crystal, symmetry, method, onset of direct absorption at 1 per μm [eV], computed onset above band gap [eV], onset of direct absorption at 10 per μm [eV], direct absorption at 589 nm [per μm], efficiency of an ideal solar cell 0.5 μm thick by direct absorption [%]
Rb3NaFe2Cl8, C2/m, r2SCAN+U+rVV10 shifted to the HSE06 gap, 3.95, 0.24, 5.72, 0.00, 0.1
C8H13CuN5O7, No. 2, r2SCAN+rVV10 shifted to the HSE06 gap, 4.40, 0.75, 5.22, 0.00, 0.1
C10H14ClN3O2, Cc, r2SCAN+rVV10 shifted to the HSE06 gap, 3.55, 0.04, 3.69, 0.00, 1.1
C6H6N2O4S, P21, r2SCAN+rVV10 shifted to the HSE06 gap, 4.17, 0.00, 4.31, 0.00, 0.0
C8H12ClN3O3S, P21, r2SCAN+rVV10 shifted to the HSE06 gap, 4.01, 0.02, 4.57, 0.00, 0.0
C2H13NO12Se2U, No. 2, r2SCAN+rVV10 shifted to the HSE06 gap, 4.76, 0.02, 5.20, 0.00, 0.0
F6NaSiTl, No. 149, r2SCAN shifted to the HSE06 gap+SOC, 6.50, 0.12, 6.52, 0.00, 0.0
CdCl3H3O, No. 62, r2SCAN+rVV10 shifted to the HSE06 gap, 5.13, 0.15, 5.96, 0.00, 0.0
wurtzite AlN, P63mc, r2SCAN shifted to the HSE06 gap, 5.67, 0.07, 6.51, 0.00, 0.0
brookite TiO2, Pbca, r2SCAN shifted to the HSE06 gap, 4.09, 0.23, 4.48, 0.00, 0.0
Li4SeS, P4/mmm, r2SCAN shifted to the HSE06 gap, 4.90, 1.04, 5.38, 0.00, 0.0
Cl6CrNiRb, No. 149, r2SCAN+U+rVV10 shifted to the HSE06 gap, 4.17, 0.18, 4.26, 0.00, 0.0
NaScVF6, P42nm, r2SCAN+U shifted to the HSE06 gap, 3.85, 0.09, 4.00, 0.00, 0.2
C6H4ClNO3, No. 14, r2SCAN+rVV10 shifted to the HSE06 gap, 4.13, 0.29, 4.22, 0.00, 0.0
BaBrF5Pb2, No. 129, r2SCAN shifted to the HSE06 gap, 4.63, 0.30, 4.99, 0.00, 0.0
BaH4Zn, No. 141, r2SCAN shifted to the HSE06 gap, 4.00, 1.07, 4.40, 0.00, 0.3